Calculated properties

At the r2SCAN+rVV10 level, a neutral Ni vacancy (4-fold site) in La2Ni3IrGe4 (P4mm) (30-atom cell, from the pure elements) shows a defect formation energy of 0.8 eV.